Crystal & Space group & System & Method & Remark & Result \\
\hline
polar orthorhombic hafnia & Pca2$_1$, No. 29 & S atom occupying an O lattice site, on the 4a site with 3 Hf + 1 O neighbours at a mean 2.21 Å & r2SCAN with HSE06 band edges & a further charge may be stable & highest thermodynamically stable charge state 6 e \\
ordered PbZr$_{0.5}$Ti$_{0.5}$O$_3$ & R3m, No. 160 & Au atom occupying a Zr lattice site & r2SCAN with HSE06 band edges & a further charge may be stable & highest thermodynamically stable charge state 1 e; lowest stable defect charge state -3 e \\
alpha-molybdenum ditelluride & - & Sc atom occupying a Mo lattice site & r2SCAN+rVV10 with HSE06 band edges & this method missed its lab check & highest thermodynamically stable charge state 0.00 e \\
ordered Mg$_{0.5}$Zn$_{0.5}$Se & P$\bar{4}$m2, No. 115 & Si interstitial, an ordered alloy & DD-RSH-CAM & a lower state may be missing; the guest may have taken a host atom's site; a further charge may be stable; this method missed its lab check & highest thermodynamically stable charge state 4 e \\